When Ga8P8H3Cl3 (space group C2/m) is calculated with HSE06, the calculated band gap is 2.3 eV.